At the r²SCAN+D3(BJ) level, an isolated sheet of ordered WSe₁.₅S₀.₅ (Cm, No. 8) (2 layers) shows a cleavage energy E_cl of 0.5 J/m2.

At the LDA+U level, a sheet of Cu2WS2Se2 (Fmm2) (2 layers) shows a cleavage energy E_cl of 0.2 J/m2.